Calculated properties

We ran HSE06 on r²SCAN geometries on an O atom (bonded to 1 In, 1 Ga and 2 Zn; 3.91 Å from the defect) at an O vacancy (charge +2; the missing O was bonded to 2 In and 1 Zn; nearest metals Zn at 2.0 Å, In at 2.3 Å, In at 2.6 Å, Ga at 3.2 Å and Zn at 3.3 Å) in amorphous phase of In-Ga-Zn-O with 3:1:2 cation stoichiometry (remark: such values missed their lab check; a learned potential made the glass) and found that its ¹⁷O C_Q is 2.73 MHz.
When the etch step (*O)3ZrF + HCl(g) → (*O)2ZrClF···*OH (HCl adding across the Zr-O back bond; Zr in place of the reacting Si atom) on low-cristobalite SiO2(101) carrying 4.9 single silanol (≡Si–OH) sites per nm² (1.63 nm² surface cell) is calculated with r²SCAN+rVV10, the change in outward dipole moment per cell from the initial surface to the adsorbed products is -0.30 e Å.
We ran DFT-r2SCAN on polar orthorhombic (Pca21) Hf0.5Zr0.5O2 with Zn on 9.38% of the cation sites and compensating vacancies on 4.69% of the O sites (fully relaxed (zero stress), one Zr15Hf14Zn3O61 SQS realization, single ferroelectric domain, Voigt axes 1 ∥ long lattice vector and 3 ∥ P counted from fluorite) (remark: not checked against measurements; linear only in small strains) and found that its piezoelectric tensor element e33 is -0.76 C/m², its piezoelectric tensor element e31 is -0.39 C/m², its piezoelectric tensor element e32 is -1.02 C/m², its piezoelectric tensor element e15 is 0.11 C/m² and its piezoelectric tensor element e24 is 0.70 C/m².
When the gas-phase dissociative electron attachment e⁻ + InMe2(SMe) → InMe(SMe) + CH3⁻ is calculated with r²SCAN-D4//ωB97X-D3(BJ) (remark: not checked against measurements), the minimum energy thermochemically required for the reaction at 0 K is 2.50 eV.